- the reaction BH3* + F* → BH2* + HF* on Mo(110) precovered with 10.7 F per nm², 1.12 nm² cell: rev-vdW-DF2 (remark: this method missed its lab check on clean surfaces' barriers; the layer has a lower arrangement that the search missed; the layer rearranges into a higher form than its reference, and a lower one may exist) coverage-induced shift of the transition-state energy from its clean-surface value, both relative to the gas phase 0.60 eV
- amorphous Si3N4 with 4.3 NH2 and 4.3 NH per nm², reaction N-H* + Hf(OiPr)4 → N-Hf(OiPr)3* + iPrOH (Hf(OiPr)4 = tetraisopropoxohafnium), 2.33 nm² cell, gas at 10 Pa: transition-state theory on HSE06-D3(BJ)//r2SCAN+rVV10 (remark: r2SCAN+rVV10 missed its lab check on sticking probabilities; its edge-sharing tetrahedra may be unusually reactive; one patch of a glass that a learned potential made; the slab has a lower form) Arrhenius Ea of the reaction from the adsorbed state at 250 °C 0.80 eV, log10 of the first-order rate constant for reaction of the adsorbed species, in s⁻¹, at 250 °C 5.6, log10 of the rate constant of the reverse reaction in s⁻¹ at 250 °C 12.3, log10 of the reaction probability per surface collision at 250 °C 0.0
- amorphous In2O3, O atom (bonded to 3 In at 2.10 to 2.19 Å), defect-free, quenched sample 2: LAK on r2SCAN geometries (remark: such values missed their lab check; a learned potential made the glass) C_Q (e²qQ/h) of ¹⁷O 3.70 MHz
- H2O on Si(111) terminated by one F atom per surface Si atom, not dissociated, surface concentration 0.87E14 cm-2: RPA@PBEsol//r2SCAN+rVV10 (remark: not checked against measurements; an idealized termination) adsorption energy, negative when adsorption is favourable -0.14 eV
- gaseous SiF(NH2)2, name: diamidofluorosilicon: binary-encounter-Bethe (BEB) theory on Hartree-Fock orbitals with an ωB97M-V threshold (remark: not checked against measurements) maximum of the total ionization cross section σ_ion(E) for electron collisions 8.58 Å², incident electron energy at maximum ionization cross section 83 eV
- subsurface C_i beneath Al/Sc-terminated Al3Sc(111), 1.1 × 10¹⁴ C atoms/cm², most stable position down to a depth of 2.15 Å: rev-vdW-DF2 lowest of the three vibrational frequencies of C (host atoms fixed) 507 cm-1, intermediate frequency among the three frozen-host vibrational modes of the carbon atom 524 cm-1, highest of three vibrational eigenfrequencies with only the C atom free to move 583 cm-1
- amorphous HfO2 with 6.7 OH per nm², reaction [C4H4N]* + Hf(NMe2)4 → NMe2* + [C4H4N]Hf(NMe2)3 (Hf(NMe2)4 = tetrakis(dimethylamido)hafnium) at a full inhibitor layer of pyrrole (bound by pyrrole + OH* → C4H4N* + H2O; 3.3 per nm²), 1.19 nm² cell: r2SCAN+rVV10 (remark: not checked against measurements; in the adsorbed product the ligand only bridges to the surface; one patch of a glass that a learned potential made; other bonds change too) energy of the adsorbed products relative to the separated reactants -0.60 eV
- interstitial N at the (110) twin boundary in MnP-type NiSi, 1.47 solute atoms per nm²: LAK + Landauer transport (remark: the same calculation in r2SCAN missed its lab check on pure metals' clean boundaries) solute-induced increase in specific grain boundary resistance 0.25 fΩ m², areal resistance 1.43 fΩ m², ⟨R⟩, average electron reflection probability 46.2 %, Landauer G/A 0.3226 ×10¹⁵ S/m²
- product complex of the gas-phase protolysis CoCp(CO)2 + HCl → CoCl(CO)2 + CpH, singlet state: ωB97X-D3(BJ) distance between the Co and C atoms whose bond is broken in the reaction 2.02 Å, Mayer bond order of the reaction's scissile Co–C bond 2.50, distance between the H and Cl atoms whose bond is broken in the reaction 2.62 Å, Mayer bond order of the reaction's scissile H–Cl bond 0.03, Co–Cl separation for the bond created by the reaction 2.27 Å, Co-Cl Mayer bond order (bond formed by the reaction) 0.82
- Ge-substituted Pca2₁ Hf0.5Zr0.5O2, 6.25% of cation sites, mechanically free, single Hf15Zr15Ge2O64 SQS, monodomain, long axis as 1, polarization as 3, sign of P taken from the fluorite reference: LDA (remark: not checked against measurements; uncertain, as one strain is very soft) d33 piezoelectric coefficient -2.7 pm/V, d31 piezoelectric coefficient -3.4 pm/V, d32 piezoelectric coefficient -2.2 pm/V, d15 piezoelectric coefficient -3.8 pm/V, d24 piezoelectric coefficient 10.8 pm/V
- Ta(CH3)3Cl2/Al(CH3)2Cl/H2 thermal ALD of Al3Ta (dosed in that order) on Al-terminated Al3Ta(110), doses: 10 Pa for 2 s then 100 Pa for 10 s then 100 Pa for 10 s, with 5 s purges: a mean-field microkinetic model on optB88-vdW//rev-vdW-DF2 (worse than guessing on published processes) (remark: this model missed its lab check; growth from the precursor alone may be false; the model has no sink for the precursor's carbon, so any that stays limits growth; saturation is unsure, as dense layers rebuild the surface; no growth of Al3Ta, with solid TaC favoured; that may be false, as this functional puts deposition too far uphill) net GPC (Al, 200 °C) 0.00 atoms/nm², net GPC (Ta, 200 °C) 0.00 atoms/nm²
- O vacancy near the interface of SiO2 on 4H-SiC, polar (0001)/(000-1) faces, 5.2 Å into the amorphous SiO2 from interface 1, the Si face, (0001), of 4H-SiC against SiO2, total charge 0, reaction: Si-Si + HF → Si-F + H-Si: r2SCAN (remark: one path at one site in one model; not checked against measurements) formation energy of the initial state from the neutral site and gas-phase HF -0.26 eV, TS energy referenced to the separated reactants, neutral site and gas-phase HF 1.19 eV, formation energy of the final state from the neutral site and gas-phase HF -2.58 eV